The vacancy–vacancy complex (V_Si–V_C) in 4H-SiC [No. 186] (4H polytype, charge 0, spin 1, on the hexagonal site of Si and the quasi-cubic site of C, about Cs symmetry, nucleus: C with 4 Si at 1.88 to 1.90 Å, 2.98 Å from the atom with the most spin) was studied in r²SCAN on HSE06 geometries (remark: the ground state is unsure), where its spin-up minus spin-down electron count in the atom's Voronoi cell equals 0.030 electrons.
Ge on Si's site next to P on Si's site in alpha-quartz SiO2 [P3221] (charge 0, spin 1/2, about C1 symmetry, nucleus: O with 1 Si at 1.61 Å and 1 Ge at 1.83 Å, 1.83 Å from the atom with the most spin) was studied in r²SCAN on HSE06 geometries (remark: this charge is never the stable one), where its spin-up minus spin-down electron count in the atom's Voronoi cell equals 0.181 electrons.
Within r²SCAN on HSE06 geometries, substitutional chlorine in C [No. 227] (charge 0, spin 3/2, about C2v symmetry, nucleus: C with 3 C at 1.47 to 1.51 Å and 1 Cl at 1.73 Å, 3.03 Å from the atom with the most spin, mean of 2 alike) (remark: the ground state is unsure) is found to have a spin-up minus spin-down electron count in the atom's Voronoi cell of 0.291 electrons.
The hydrogen–fluorine complex (H_i–F_i) in m-HfO2 (charge -1, spin 1/2, about C1 symmetry, nucleus: Hf with 7 O at 2.04 to 2.25 Å, 5.67 Å from the atom with the most spin) was studied in DD-PBE0 on HSE06 geometries (remark: this charge is never the stable one), where its spin-up minus spin-down electron count in the atom's Voronoi cell equals 0.007 electrons.
The iron–tin complex (Fe_i–Sn_Si) in Si (charge +1, spin 3/2, about C2v symmetry, nucleus: Si with 4 Si at 2.35 to 2.36 Å, 4.55 Å from the atom with the most spin, mean of 2 alike) was studied in PBEsol on HSE06 geometries, where its spin-up minus spin-down electron count in the atom's Voronoi cell equals 0.006 electrons.
Within r²SCAN on HSE06 geometries, iron incorporated on the silicon sublattice in β-Si3N4 [No. 176] (charge -2, spin 2, about Cs symmetry, nucleus: Si with 4 N at 1.65 to 1.75 Å, 3.08 Å from the atom with the most spin) is found to have a spin-up minus spin-down electron count in the atom's Voronoi cell of 0.013 electrons.
Within HSE06, C on Si's site next to a vacancy of Si in zinc-blende SiGe [F-43m] (an ordered alloy, charge +1, spin 1/2, about Cs symmetry, nucleus: Ge with 1 C at 2.07 Å and 2 Si at 2.47 Å, with the most spin) (remark: sensitive to the k-mesh) is found to have a spin-up minus spin-down electron count in the atom's Voronoi cell of 0.403 electrons, an atomic s spin population ρs (PAW sphere) of 0.043 electrons, a site-projected net spin of p character (PAW sphere) of 0.176 electrons and a d contribution to the site's PAW-sphere spin magnetisation of 0.001 electrons.
A vacancy on the oxygen sublattice in rutile SnO2 (charge +1, spin 1/2, about C2v symmetry, nucleus: Sn with 6 O at 2.05 to 2.08 Å, 3.78 Å from the atom with the most spin, mean of 2 alike) was studied in DD-PBE0 on HSE06 geometries, where its spin-up minus spin-down electron count in the atom's Voronoi cell equals 0.002 electrons.
Phosphorus incorporated on the gallium sublattice in GaAs (charge +1, spin 1/2, about C3v symmetry, nucleus: Ga with 4 As at 2.45 to 2.46 Å, 6.16 Å from the atom with the most spin, mean of 6 alike) was studied in PBEsol on HSE06 geometries, where its spin-up minus spin-down electron count in the atom's Voronoi cell equals 0.008 electrons.
Within DD-PBE0 on HSE06 geometries, magnesium incorporated on the gallium sublattice in beta-Ga2O3 [No. 12] (charge +1, spin 1, on the Ga site with 6 O at a mean 2.00 Å, about C1 symmetry, nucleus: Ga with 4 O at 1.81 to 1.90 Å, 3.34 Å from the atom with the most spin) is found to have a spin-up minus spin-down electron count in the atom's Voronoi cell of -0.006 electrons.
Lanthanum incorporated on the zirconium sublattice in ordered Hf0.5Zr0.5O2 [No. 7] (polar orthorhombic phase, Hf and Zr in alternate (001) planes, charge 0, spin 1/2, about C1 symmetry, nucleus: Hf with 7 O at 2.02 to 2.27 Å, 4.02 Å from the atom with the most spin) was studied in PBEsol on HSE06 geometries (remark: a lower, rearranged state exists), where its spin-up minus spin-down electron count in the atom's Voronoi cell equals 0.007 electrons.